| crystal | space group | system | theory | calculated minimum direct band gap [eV] | experimental value |
|---|---|---|---|---|---|
| BAlN2 | P-4m2 | - | rSCAN | 3.638 | - |
| InAlN2 | P3m1 | +1% strain applied along the [0001] axis | GW (G₀W₀@PBE) | 1.639 | Al0.5In0.5N (alloy, wurtzite, P63mc): optical gap = 2.56 eV (film, sputtered on sapphire, degenerate n-type 10^20-10^21 cm-3, Burstein-Moss shifted) |
| Ge3Si3N8 | C2 | +2.25% equibiaxial strain in (010), other strain components zero | HSE06@PBE | 3.676 | - |
| anatase TiO2 | I4_1/amd | +2% equibiaxial strain in (001), other strain components zero | B3LYP | 4.109 | unstrained TiO2 (anatase, I41/amd): smallest direct gap = 3.5 eV |
| zinc-blende AlP | F-43m | strained +2.25% in shear between [110] and [001] | PBE+D3 | 3.100 | unstrained AlP (zincblende, F-43m): smallest direct gap = 3.63 eV (4 K, optical) |
| Ba3HfSn2O9 | Cmmm | - | B3LYP | 4.435 | - |
| LaYAl2O6 | R32 | at 8 GPa | DFT-PBE | 4.595 | - |
| GeSi2N4 | P2_1/m | -3% isotropic strain within the (001) plane | DFT-PBEsol | 3.721 | - |